According to evGW0@r²SCAN, SnSb₂Te₄ (R3̄m) has a calculated direct band gap of 0.400 eV.
According to r²SCAN+D3(BJ), diphosphorus trisulfide (P₂S₃) (P2₁/c) has a conduction-band effective mass of 1.08 m_e.
According to PET-OMat-S (machine-learned potential), Tl₄AsP₃S₈Se₈ (C2) has a formation energy from the elements of -0.12 eV/atom.
At the HISS level, K2TiN2 (P-3m1) (remark: without LO-TO splitting) shows a maximum zone-center phonon frequency (no LO-TO splitting) of 601 1/cm.